DFT results

ωB97X-D3(BJ) run on gaseous TeBr4⁺, doublet, cation of: tellurium tetrabromide finished: shortest centre–ligand Te–Br bond distance = 2.396 Å, longest center-to-ligand Te–Br distance = 2.516 Å, narrowest Br–Te–Br angle = 99 degrees, largest bromine–tellurium–bromine bond angle = 151 degrees